Computed values

TaNbRu5Ir (space group Pmm2, No. 25); PET-OMat-S (machine-learned potential); formation enthalpy: -0.2 eV/atom
Mg2SSe (space group P3m1, No. 156); PET-OMat-S (machine-learned potential); formation enthalpy: -1.3 eV/atom
SiGe (space group P-3m1); GGA-PBE; formation enthalpy: 0.0 eV/atom
Ni4Sn2As2O13 (space group Imm2, No. 44); PBE+U; formation enthalpy: -1.5 eV/atom
Ca2AsCl (space group P3m1, No. 156); PBE+D3; formation enthalpy: -1.8 eV/atom
CuBiSCl2 (space group Cmcm); PBE+D3(BJ); formation enthalpy: -0.7 eV/atom
Pd8In3Bi (space group P-6m2); vdW-DF-C09; formation enthalpy: -0.4 eV/atom
SrPbRu2O6 (space group Amm2, No. 38); MACE-MPA-0 (machine-learned potential); formation enthalpy: -1.5 eV/atom